First-principles data

According to r²SCAN+rVV10+SOC, Al5Cu6Ti (space group Cmmm, No. 65) has a mean atomic volume of 13.1 Å³ per atom.